Computed values

Rb2NaRhI4Br2 (space group C2/m, no. 12), P = 1 GPa / r2SCAN / longest Rb bond length in the first coordination shell 3.924 Å / volumetric change -9.032 %
RbKS5 (space group Cm, no. 8), P = 3 GPa / r2SCAN / longest Rb bond length in the first coordination shell 3.495 Å / volumetric change -18.31 %
CsRbSbF5 (space group Amm2), -0.8% biaxial strain in the (100) plane / r2SCAN / longest Rb bond length in the first coordination shell 3.511 Å / out-of-plane strain ε⊥ for the (100) orientation 0.696 %
Rb2H2Te (space group C2/c, no. 15), +0.8% equibiaxial strain in (100) / r2SCAN / longest Rb bond length in the first coordination shell 4.403 Å
Rb2AcBiS4 (space group P2/m, no. 10), P = 4 GPa / r2SCAN / longest Rb bond length in the first coordination shell 3.293 Å / volumetric change -8.081 %
RbCa2Cl5 (space group Immm, no. 71) / r2SCAN / longest Rb bond length in the first coordination shell 3.557 Å
RbKCaSnO4 (space group P2/m), +3% biaxial strain in the (001) plane / r2SCAN / longest Rb bond length in the first coordination shell 2.993 Å / out-of-plane strain ε⊥ for the (001) orientation -1.552 %
CsRbLi4BiSb (space group Pmm2, no. 25), P = 8 GPa / HSE06 / longest Rb bond length in the first coordination shell 3.688 Å / volumetric change -24.73 %
CsRb2InBr4 (space group P2/m, no. 10), +1.2% axial strain in the [010] direction / r2SCAN / longest Rb bond length in the first coordination shell 3.538 Å / average lateral strain -0.453 %